Computed values

At the r2SCAN+U level, tetragonal Mg₁₄NiCoO₁₆ [P4/mmm, tetragonal] shows a separation of the two highest valence bands in the VBM spin channel of 0.00 eV.